Calculated properties

crystal	space group	case	method	computed energy band gap [eV]
SnAs	-	thin (100)-oriented layer, t ≈ 8 Å, outermost Sn atoms replaced with Ga	LDA	0.0
(110)-oriented Heusler alloy TiRu2Ge surface	-	10.6-Å-thick slab	TASK	0.0
tetragonal Ba2Y2Ge2O	#139	-	HISS	0.0
(11-20)-oriented trigonal TiNbMo surface	#156	6.7-Å-thick slab	PBEsol	0.0